Simulation summary

Calculations on substitutional La on the Rh site at the maximum of the generalized stacking fault energy (GSFE) curve for 1/6[11-2] slip on the (111) plane in Rh [Fm-3m, cubic] with RPBE on r²SCAN geometries (remark: not checked against measurements) yield a segregation energy at the site closest to the fault plane (negative = bound) of -0.422 eV.

Calculations on S_C at the (111) intrinsic stacking fault in SiC [F-43m, cubic] (charge 0) with r²SCAN (VASP) (remark: not checked against measurements; the charge may not stay on the guest) yield a segregation energy at the site closest to the fault plane (negative = bound) of 0.802 eV, an E_seg at the most stable site near the fault, negative for binding of 0.199 eV and a change in the fault energy per 1% of sites (of the C sites, estimated for a dilute random solution) of 41.7 mJ/m².

Calculations on Sn_Hf at the (0001) I2 stacking fault in Hf [P63/mmc, hexagonal] with PBEsol on r²SCAN geometries (remark: not checked against measurements) yield a segregation energy at the site closest to the fault plane (negative = bound) of -0.444 eV.

With PBEsol on r²SCAN geometries, we obtain for Ru substituting for Al at the (110) antiphase boundary in RhAl [Pm-3m, cubic] (with a shift of 1/2[1-11], after sliding sideways from the ideal structure) (remark: not checked against measurements; this method finds another magnetic state) a segregation energy at the site closest to the fault plane (negative = bound) of -0.632 eV.